* sodium tin molybdenum fluoride NaSn2MoF8 (space group P-1, triclinic): r2SCAN+U calculated bandgap energy 3.35 eV
* Cu3SnSe3S (space group Cm, monoclinic): r2SCAN meta-GGA calculated bandgap energy 0.00 eV
* ferrous pyrophosphate (Fe2P2O7) (space group P21/c, monoclinic): HSE06 hybrid DFT calculated bandgap energy 4.12 eV
* Pb2CuO2IBr (space group Cm, monoclinic): HSE06 hybrid DFT calculated bandgap energy 1.47 eV
* nickel copper silver nitride Ni2CuAgN (space group P4/mmm, tetragonal): r2SCAN meta-GGA calculated bandgap energy 0.00 eV
* potassium lead mercury bromide K2PbHgBr6 (space group R3, rhombohedral): r2SCAN+rVV10 calculated bandgap energy 1.69 eV
* Y-Pd-Ga-Al compound YPd4GaAl2 (space group R-3m, rhombohedral): r2SCAN meta-GGA calculated bandgap energy 0.00 eV
* Li4CoF6 (space group Cmcm): HSE06 hybrid DFT calculated bandgap energy 5.31 eV
* Nd2O2(O2) (space group C2/m, monoclinic): r2SCAN meta-GGA (remark: 4f levels left out) calculated bandgap energy 4.04 eV
* ordered GeTe0.8Se0.2 (space group C2/m, monoclinic): GW (G₀W₀@HSE06) calculated bandgap energy 0.37 eV
* rubidium dysprosium molybdenum oxide RbDyMo2O8 (space group P-3m1, trigonal): HSE06 hybrid DFT (remark: 4f levels left out) calculated bandgap energy 5.55 eV
* cerium protactinium sulfide CePaS4 (space group I41/amd, tetragonal): HSE06 hybrid DFT calculated bandgap energy 1.76 eV
* strontium tin selenide Sr2SnSe3 (space group Immm, orthorhombic): HSE06 hybrid DFT calculated bandgap energy 1.82 eV
* half-Heusler TaRhSn: r2SCAN meta-GGA calculated bandgap energy 1.22 eV
* calcium copper sulfide CaCu2S2 (space group Pnma, orthorhombic): HSE06 hybrid DFT calculated bandgap energy 1.96 eV
* TaO2At (space group Cmcm, orthorhombic): HSE06 hybrid DFT calculated bandgap energy 0.89 eV
* C16H20F12O4 (space group P-1, triclinic): r2SCAN+rVV10 calculated bandgap energy 6.84 eV
* C12H28O4P2S4 (space group P-1, triclinic): r2SCAN+rVV10 calculated bandgap energy 3.29 eV
* potassium samarium terbium oxide K3SmTb2O6 (space group C2/m, monoclinic): HSE06 hybrid DFT (remark: 4f levels left out) calculated bandgap energy 5.39 eV
* Nb-Zn-Sn compound Nb14ZnSn (space group P4/mmm, tetragonal): r2SCAN meta-GGA calculated bandgap energy 0.00 eV
* scandium cobalt telluride Sc12Co5Te (space group Immm, orthorhombic): r2SCAN meta-GGA calculated bandgap energy 0.00 eV
* Cs2HgTl2Te2 (space group C2/m): HSE06 hybrid DFT calculated bandgap energy 0.95 eV
* MoP2O7 (space group P21): HSE06 hybrid DFT calculated bandgap energy 2.01 eV
* iron niobium telluride FeNbTe2 (space group P21/c, monoclinic): HSE06 hybrid DFT calculated bandgap energy 0.00 eV